r²SCAN on r²SCAN+rVV10 geometries gives a surface Si atom (bonded to 3 Co and 2 Si, and to I of the adsorbate; 0.1 Å below the adsorbate-free surface's top heavy atom; one of 2 alike) beside intact adsorbed SiI4 on Si-terminated bare CoSi2(111) surface (outermost trilayer Si-Co-Si) (surface coverage 0.91 nm⁻²) (remark: at best metastable, as a reacted form is lower) a ground-state Bader charge of Si of 0.63 e and a Bader charge on Si in the core-hole state, including the charge of the hole of -0.33 e. DFT-r2SCAN predicts that a pair made of a substitutional magnesium impurity at the silicon site and the oxygen interstitial (Mg_Si–O_i) in 4H-carborundum (4H, q = 0, C site (4 × Si at 1.88–1.90 Å) + Si site (4 × C at 1.88–1.89 Å)) has a Si Bader charge averaged over 2 atoms located 3.6 Å from the center of the defect of 2.75 e, a C Bader charge averaged over 2 atoms located 3.7 Å from the center of the defect of -2.74 e, a Bader charge of one Si atom 3.9 Å from the defect center of 2.71 e, a Bader charge of one C atom 4.2 Å from the defect center of -2.68 e and a Bader charge of one C atom 4.3 Å from the defect center of -2.69 e.